First-principles data

amorphous HfO2 with 6.7 OH per nm², reaction C5H10F3OSi* + H* → C5H11F3OSi at a full inhibitor layer of (dimethylamino)dimethyl(3,3,3-trifluoropropyl)silane (bound by SiMe2(C2H4CF3)(NMe2) + H* → SiC5H10F3* + C2H7N; 1.7 per nm²), 1.19 nm² cell by transition-state theory on r2SCAN+rVV10 (remark: this method missed its lab check on layers' densities and losses; one patch of a glass that a learned potential made) -> Arrhenius activation energy E_a,f of the forward step, T = 250 °C 0.73 eV, log10 of the forward-reaction A-factor (in 1/s) at 250 °C 12.8, lg(k_forward/s⁻¹) at 250 °C 5.8, Arrhenius activation energy for product desorption into the gas phase at 250 °C 1.57 eV, log10 of the product desorption prefactor in s⁻¹ (250 °C) 19.5, log10 k in s⁻¹ for the product desorption step at 250 °C 4.4
pristine Ru(0001), reaction C4H10N* → C4H9N + H* at a full inhibitor layer of butylamine (bound by BuNH2 → C4H10N* + ½ H2; 2.5 per nm²), A = 1.57 nm² per cell by transition-state theory on rev-vdW-DF2//r2SCAN+rVV10 (remark: r2SCAN+rVV10 missed its lab check on layers' densities and losses) -> Arrhenius activation energy E_a,f of the forward step, T = 250 °C 0.54 eV, lg(k_forward/s⁻¹) at 250 °C 8.4, log10 of the reverse rate constant in s⁻¹ at 250 °C 6.4, Arrhenius activation energy for product desorption into the gas phase at 250 °C 1.51 eV, log10 k in s⁻¹ for the product desorption step at 250 °C 4.7
bare TiN(100), reaction C4H10N* → C4H9N + H* at a full inhibitor layer of butylamine (bound by BuNH2 → C4H10N* + ½ H2; 5.6 per nm²), 1.78 nm² cell by transition-state theory on rev-vdW-DF2//r2SCAN+rVV10 (remark: r2SCAN+rVV10 missed its lab check on layers' densities and losses) -> Arrhenius activation energy E_a,f of the forward step, T = 250 °C 0.96 eV, lg(k_forward/s⁻¹) at 250 °C 3.4, log10 of the reverse rate constant in s⁻¹ at 250 °C 12.4, Arrhenius activation energy for product desorption into the gas phase at 250 °C 1.04 eV, log10 k in s⁻¹ for the product desorption step at 250 °C 8.5
wurtzite CoO(0001) with 5.7 bridging OH per nm² (a model of cobalt's native oxide), reaction C3H9OSi* + H* → C3H10OSi at a full inhibitor layer of (dimethylamino)trimethylsilane (bound by SiMe3(NMe2) + H* → SiC3H9* + C2H7N; 2.8 per nm²), 1.40 nm² cell by transition-state theory on HSE06-D3(BJ)//r2SCAN+rVV10 (remark: r2SCAN+rVV10 missed its lab check on layers' densities and losses; the saddle may be that of another motion) -> Arrhenius activation energy E_a,f of the forward step, T = 250 °C 1.62 eV, lg(k_forward/s⁻¹) at 250 °C -1.9, log10 of the reverse rate constant in s⁻¹ at 250 °C 12.2
W(110) with a (2×1) overlayer of 0.5 ML O in threefold hollow sites, reaction C4H9S* → C4H8 + S* + H* at a full inhibitor layer of butanethiol (bound by BuSH → C4H9S* + ½ H2; 5.3 per nm²), A = 1.70 nm² per cell by transition-state theory on rev-vdW-DF2//r2SCAN+rVV10 (remark: r2SCAN+rVV10 missed its lab check on layers' densities and losses; a higher saddle may lie on the way; with estimated vibrations) -> Arrhenius activation energy E_a,f of the forward step, T = 250 °C 1.64 eV, lg(k_forward/s⁻¹) at 250 °C -2.1
amorphous SiO₂ with 4.1 OH/nm², reaction C7H5O2* + H* → PhCOOH at a full inhibitor layer of benzoic acid (bound by PhCOOH + OH* → C7H5O2* + H2O; 3.4 per nm²), A = 1.45 nm² per cell by transition-state theory on HSE06-D3(BJ)//r2SCAN+rVV10 (remark: r2SCAN+rVV10 missed its lab check on layers' densities and losses; an unconfirmed saddle; one patch of a glass that a learned potential made; the slab has a lower form; with estimated vibrations) -> Arrhenius activation energy E_a,f of the forward step, T = 250 °C 1.02 eV, lg(k_forward/s⁻¹) at 250 °C 3.6, log10 of the reverse rate constant in s⁻¹ at 250 °C 11.7